Computed values

r²SCAN run on tetragonal In7SnSr2 (space group P-4m2, #115) finished: colour CIELAB (L*) = 82, colour CIELAB (a*) = -1, colour CIELAB (b*) = -7, colour CIELAB (C*) = 7
r²SCAN run on ScFeRh2 (space group P4/mmm) finished: colour CIELAB (L*) = 78, colour CIELAB (a*) = 5, colour CIELAB (b*) = 1, colour CIELAB (C*) = 5
r²SCAN run on MgPd3Au2 (space group Cmmm) finished: colour CIELAB (L*) = 80, colour CIELAB (a*) = 1, colour CIELAB (b*) = 4, colour CIELAB (C*) = 4
r²SCAN run on trigonal Au3MgY2 (space group P-3m1, #164) finished: colour CIELAB (L*) = 76, colour CIELAB (a*) = 8, colour CIELAB (b*) = 12, colour CIELAB (C*) = 14
r²SCAN run on MgTiPt2Bi2 (space group I-42d) finished: colour CIELAB (L*) = 76, colour CIELAB (a*) = 1, colour CIELAB (b*) = -5, colour CIELAB (C*) = 5
r²SCAN+rVV10 run on tetragonal LaSnTe (space group P4/nmm, #129) finished: colour CIELAB (L*) = 62, colour CIELAB (a*) = 3, colour CIELAB (b*) = -8, colour CIELAB (C*) = 8
r²SCAN run on hexagonal C2SnZnZr4 (space group P-6m2, #187) finished: colour CIELAB (L*) = 75, colour CIELAB (a*) = 1, colour CIELAB (b*) = 8, colour CIELAB (C*) = 8
r²SCAN run on orthorhombic AlAuSrZn2 (space group Imm2, #44) finished: colour CIELAB (L*) = 86, colour CIELAB (a*) = -2, colour CIELAB (b*) = 7, colour CIELAB (C*) = 7